HSE06 (partly with r²SCAN force constants) + T-matrix and Boltzmann transport run on α-Ga2O3 (R-3c), Sb on Ga's site, charge +2, no free-carrier scattering, 1e20 defects/cm³, averaged over directions (remark: the same calculation in r2SCAN missed its lab check on dopants that give free carriers; the defect's scattering is probably a little low) finished: lattice thermal conductivity κ_L at 200 K = 22.4 W m⁻¹ K⁻¹, lattice thermal conductivity κ_L at 400 K = 10.1 W m⁻¹ K⁻¹, lattice thermal conductivity κ_L at 600 K = 6.71 W m⁻¹ K⁻¹
PBEsol (partly with r²SCAN force constants) + T-matrix and Boltzmann transport run on zinc-blende AlAs (F-43m), Se on As's site, charge +1, no free-carrier scattering, 1e20 defects/cm³ (remark: the same calculation in r2SCAN missed its lab check on dopants that give free carriers; the defect's scattering is probably a little low; the change in the bonds probably reaches beyond the atoms calculated) finished: lattice thermal conductivity κ_L at 200 K = 106 W m⁻¹ K⁻¹, lattice thermal conductivity κ_L at 400 K = 45.4 W m⁻¹ K⁻¹, lattice thermal conductivity κ_L at 600 K = 27.2 W m⁻¹ K⁻¹
PBEsol (partly with r²SCAN force constants) + T-matrix and Boltzmann transport run on c-BAs, Si replacing As (Si_As), defects of charge -1 at 1 × 10²⁰ cm⁻³, no scattering by free electrons or holes (remark: the same calculation in r2SCAN missed its lab check on dopants that give free carriers) finished: lattice thermal conductivity κ_L at 200 K = 345 W m⁻¹ K⁻¹, lattice thermal conductivity κ_L at 400 K = 206 W m⁻¹ K⁻¹, lattice thermal conductivity κ_L at 600 K = 155 W m⁻¹ K⁻¹
HSE06 (partly with r²SCAN force constants) + T-matrix and Boltzmann transport run on C (Fd-3m), Bi on C's site, charge +1, no free-carrier scattering, 1e20 defects/cm³ (remark: the same calculation in r2SCAN missed its lab check on dopants that give free carriers; from a small supercell, whose images affect the defect strongly) finished: lattice thermal conductivity κ_L at 200 K = 472 W m⁻¹ K⁻¹, lattice thermal conductivity κ_L at 400 K = 443 W m⁻¹ K⁻¹, lattice thermal conductivity κ_L at 600 K = 418 W m⁻¹ K⁻¹